Computed values

## Fe2MnTi in P4/mmm
PBEsol+DMFT results
calculated E_gap: 0.00 eV